RPBE//r2SCAN+rVV10 predicts that the etch step *RuF4 + *F → RuF5(g) (the Ru is an adatom, and takes F from the terrace) on RuAl(110) with a terrace F coverage of 1.0 nm⁻² (in-plane supercell area: 1.00 nm2) (remark: not checked against measurements; its electronic state is in doubt; r2SCAN+rVV10's magnetism here may be an artefact; the open-shell product is less sure) has a net reaction energy after product desorption of 4.45 eV and a product desorption energy from the most stable adsorption geometry found of 3.64 eV.